## Sc-doped wurtzite AlN with Sc on 41.7% of cation sites, filling adjacent (0001) planes one after another, stress-free Al₂₈Sc₂₀N₄₈ supercell, coherent polarization reversal via the layered hexagonal structure
PBEsol results
remark: the same calculation in r2SCAN+rVV10 missed its lab check; real films switch at far lower fields
forward intrinsic coercive field (maximum-slope estimate from the switching path): 8.6 MV/cm
homogeneous-switching coercive field from the path's steepest slope, backward: 8.6 MV/cm

## reaction Mo(CH2CHCH2)Cp(CO)2* → Mo(CH2CHCH2)Cp(CO)* + CO* on Mo(110) precovered with 1.1 (Cp) per nm², supercell area of 1.75 nm²
optB88-vdW//rev-vdW-DF2 results
remark: the same calculation in rev-vdW-DF2 missed its lab check on clean surfaces' barriers
transition-state energy referenced to the vapour-phase reactant: -4.54 eV
transition-state destabilization relative to the clean surface, both energies referenced to the gas (positive = less stable): -0.03 eV